Computed values

a rutile cell of 16 TiO2 formula units in which 2 In and 1 Mo occupy Ti sites (most stable of the configurations considered, sp. gr. P1, a ≤ b (ideal rutile axes), single domain at 0 K, cell fixed at its stress-free shape and volume) was studied in DFT (PBEsol) (remark: the same calculation in r2SCAN+rVV10 missed its lab check; the rutile cell can't hold a distortion that may lower it; undoped rutile TiO2 comes out much too soft), where its Tr(ε_static)/3 equals 131, its static dielectric constant along a equals 89.6, its static relative permittivity along the b axis equals 90.5 and its static permittivity parallel to the c axis equals 214.
Within r²SCAN+rVV10, polar o-ZrO2 with 6.25% of the cations replaced by Nd and 1.56% of the O sites left vacant as compensation ((111) film, equibiaxial strain -2%, one SQS realization, cell contents Zr30Nd2O63) (remark: not checked against measurements; functionals disagree widely) is found to have a mean static dielectric constant at fixed strain of 26.2, a clamped out-of-plane dielectric constant of the film (static) of 28.4, an ε_a at fixed strain (static, long axis) of 21.5, a b-axis static k value at fixed strain of 25.9 and a low-frequency dielectric constant along [001], the polar axis, at constant strain of 31.3.
Within HSE06 hybrid DFT, Pca2₁ HfO2 with Ba on 3.12% and Mo on 3.12% of the cation sites (fully relaxed, single Hf30BaMoO64 SQS) is found to have a mean static dielectric constant at fixed strain of 25.9, an ε_a at fixed strain (static, long axis) of 20.4, a b-axis static k value at fixed strain of 28.0 and a low-frequency dielectric constant along [001], the polar axis, at constant strain of 29.2.
Within HSE06 hybrid DFT, Ho-doped m-Hf0.5Zr0.5O2 (P21/c), 12.5 cat% Ho, with 3.12% compensating O vacancies (fully relaxed, single Hf14Zr14Ho4O62 SQS) is found to have a mean static dielectric constant at fixed strain of 17.9, a lowest principal static dielectric constant at constant strain of 15.6, an intermediate principal static dielectric constant (strain-clamped) of 18.2 and a largest principal static relative permittivity ε^S of 19.8.